DFT results

According to PET-MAD-S 1.6 (machine-learned potential), cubic lead fluoride has an E_form of -2.60 eV per atom. Experimentally, PbF2 (Fm-3m) has a formation enthalpy of -676.13 kJ/mol (beta).
At the DFT (PBEsol) level, elpasolite Cs2NaScF6 (Fm-3m) shows an E_form of -3.34 eV per atom.
According to r2SCAN+D3(BJ), ReMoS4 (P-6m2) has an E_form of -0.74 eV per atom.
At the DFT (PBEsol) level, ordered FeSe0.5Te0.5 (P-3m1) (remark: doubtful: it includes the strain energy of another functional's geometry) shows an E_form of 0.01 eV per atom.
At the DFT (PBE) level, MnSc2SiN4 (P-6m2) (remark: doubtful: it includes the strain energy of another functional's geometry) shows an E_form of -0.75 eV per atom.
According to SevenNet-l3i5 (machine-learned potential), Zn3SnS4 (Cmmm) has an E_form of -0.44 eV per atom.
According to DFT (PBEsol), cubic perovskite PbKCl3 has an E_form of -1.43 eV per atom.
According to PBE+D3(BJ), AlBNP (P-6m2) has an E_form of -0.43 eV per atom.
According to SevenNet-l3i5+D3(BJ) (machine-learned potential), SbGa4PAs4 (Cm) has an E_form of -0.17 eV per atom.
At the DFT-LDA level, In3AlGa4As8 (R3m) shows an E_form of -0.26 eV per atom.
At the DFT (PBEsol) level, ZrSiN2 (P4/mmm) shows an E_form of -0.69 eV per atom.
At the DFT (PBEsol) level, calcite-type scandium borate shows an E_form of -3.09 eV per atom.
According to MACE-MPA-0 (machine-learned potential), Bi2GaAu (P4/mmm) has an E_form of 0.07 eV per atom.
At the MACE-MPA-0 (machine-learned potential) level, ordered Hf0.25Ti0.75Si2 (Imm2) shows an E_form of -0.57 eV per atom.
According to MACE-MPA-0 (machine-learned potential), SnZr2Ba3O9 (P4/mmm) has an E_form of -3.03 eV per atom.
At the DFT-LDA level, In3Al5P8 (P3m1) (remark: doubtful: it includes the strain energy of another functional's geometry) shows an E_form of -0.43 eV per atom.
According to DFT (PBEsol), TiZrSr2O6 (Amm2) has an E_form of -3.31 eV per atom.
According to DFT (PBE), Cu2NbBiO6 (R-3) has an E_form of -1.32 eV per atom.
According to DFT-LDA, Zn4SSeTe2 (P-42m) has an E_form of -0.57 eV per atom.
At the MACE-MPA-0 (machine-learned potential) level, NbAuAg2O4 (P-6m2) shows an E_form of -0.91 eV per atom.
At the DFT (PBE) level, VMn2Sn (Ama2) (remark: doubtful) shows an E_form of 0.03 eV per atom.
At the PET-OMat-S (machine-learned potential) level, ordered Sc0.25Ga0.75N (Pm) shows an E_form of -0.77 eV per atom.
According to DFT-LDA, NbTaLiNaO6 (R3) (remark: doubtful: it includes the strain energy of another functional's geometry) has an E_form of -2.90 eV per atom.
At the revTPSS level, TaTi2HfO8 (Pmmm) (remark: doubtful: it includes the strain energy of another functional's geometry) shows an E_form of -2.99 eV per atom.
According to r2SCAN+rVV10, MoWV2Te8 (P-6m2) (remark: doubtful: it includes the strain energy of another functional's geometry) has an E_form of -0.29 eV per atom.
At the DFT (PBEsol) level, ZnIn2S4 (zinc indium sulfide) (Ama2) shows an E_form of -0.64 eV per atom.
According to r2SCAN meta-GGA, GeScSbSe4 (I-4m2) (remark: doubtful: it includes the strain energy of another functional's geometry) has an E_form of -0.72 eV per atom.
At the DFT (PBE) level, CrNbCN (P3m1) shows an E_form of -0.37 eV per atom.
According to DFT-LDA, Pb6Se5Te (P-6m2) has an E_form of -0.39 eV per atom.
According to r2SCAN meta-GGA, Ir4CdAlB4 (C2/m) (remark: doubtful: it includes the strain energy of another functional's geometry) has an E_form of -0.31 eV per atom.
According to LAK, WMoSSe3 (P3m1) (remark: doubtful: it includes the strain energy of another functional's geometry) has an E_form of -0.62 eV per atom.
According to PET-MAD-S 1.6 (machine-learned potential), ordered Hf2Al0.5Ga0.5 (P4/mcc) has an E_form of -0.39 eV per atom.